Computed values

Calculations on CsK3Au2Bi2 [Pm, #6] with PBEsol yield an electron effective mass of 0.26 m_0.
Calculations on Ba3Mg3AsN2H3 [R3] with r2SCAN yield an electron effective mass of 0.52 m_0.
With PBEsol, we obtain for Ga2SiSe [I-42d, #122] (remark: doubtful) an electron effective mass of 0.07 m_0.
Calculations on Na2Li2CaP2 [R-3m, #166] with PBEsol yield an electron effective mass of 0.45 m_0.
Calculations on YScCO [P63mc, #186] with PBEsol yield an electron effective mass of 0.78 m_0.
Calculations on NaScTe2 [P-3m1, #164] with TASK yield an electron effective mass of 0.86 m_0.
With optB88-vdW, we obtain for ScCuSe2 [P-421m, #113] an electron effective mass of 0.51 m_0.
Calculations on InScAl3Sb5 [Imm2, #44] with LDA yield an electron effective mass of 0.12 m_0.